HSE06+D3 gives YHSe2 (P21/m) a mean nearest-neighbor distance d_NN(Se) of 2.143 angstrom.